First-principles data

formula & space group & system & method & remark & result \\
\hline
InB2N2P & P3m1, no. 156 & - & BEEF-vdW & - & density of states within about 0.4 eV of the Fermi level 0.050 states/eV per atom \\
MnOsSi2 & P2_1, no. 4 & at p = 3 GPa & GGA-PBEsol & - & longest distance from Os to its first shell of neighbours 2.853 Å; change in volume -1.195 % \\
InBAsSb & P4/mmm, no. 123 & - & HSE12 & - & density of states within about 0.2 eV of the Fermi level 0.335 states/eV per atom; mean Fermi velocity 13.16 10⁵ m/s \\
Sr2Ni2GeSi & P4mm, no. 99 & - & r²SCAN & - & formation energy -0.51 eV/atom \\
CrZn6Ga6 & C2/m & - & MACE-MPA-0 (machine-learned potential) & - & formation energy 0.01 eV/atom \\
Ba2Pt3CuSn4 & P-4m2, no. 115 & - & optB86b-vdW & - & density of states within about 0.2 eV of the Fermi level 0.514 states/eV per atom \\
Ge2S2TeSe & Pmc2_1, no. 26 & - & SCAN+rVV10 & doubtful: it includes the strain energy of another functional's geometry & formation energy -0.13 eV/atom \\
Cr2AgSe4 & Fd-3m, no. 227 & ↑↑↓↓ spin order & GGA-PBEsol & - & calculated band gap 0.00 eV \\
Ga4Al3NSb6 & R3m, no. 160 & - & GGA-PBEsol & - & density of states within about 0.4 eV of the Fermi level 0.106 states/eV per atom \\
YRh2GeP & I4mm, no. 107 & - & MACE-MPA-0 (machine-learned potential) & - & bulk modulus 140 GPa \\
DyIrAl2 & Cmcm, no. 63 & in the DyNiAl2 lattice & GGA-PBEsol & - & density of states within about 0.2 eV of the Fermi level 2.208 states/eV per atom; spin polarisation near the Fermi level -67.95 %; largest spin moment on one atom 4.755 μB \\
Ge2Sn3ZnO6 & P4mm & at 2 GPa & rVV10 & - & hole mass (harmonic mean over directions) 1.353 m_e \\
KSeO4 & P-1, no. 2 & +0.75% uniaxial strain parallel to [100] & GGA-PBEsol & - & volume 17.6 Å³/atom \\
Ir3RuO8 & Immm, no. 71 & - & GGA-PBEsol & - & density of states within about 0.4 eV of the Fermi level 0.465 states/eV per atom \\
Co4CuNiAl2 & Cmmm, no. 65 & - & MACE-MPA-0 (machine-learned potential) & - & bulk modulus 164 GPa \\
Ag3AuIn8 & I4122 & - & PET-MAD-S 1.6 (machine-learned potential) & - & volume 22.5 Å³/atom \\